{"compound": "non-crystalline InGaZnO4", "system": "H atom (neighbours Zn at 1.71 Å (which has 4 O), Ga at 1.75 Å (4 O); nearest O at 2.55 and 2.65 Å) at an O vacancy holding two H (charge 0; as two H on metals; the missing O was bonded to 2 Ga and 1 Zn; nearest metals Ga at 1.9 Å, Zn at 2.1 Å, Ga at 2.5 Å, Ga at 3.1 Å and Zn at 3.4 Å)", "method": "r2SCAN", "remark": "such values missed their lab check, which had only other elements; a learned potential made the glass", "²H quadrupole coupling constant C_Q [MHz]": 0.078, "asymmetry parameter η of the electric field gradient tensor": 0.01}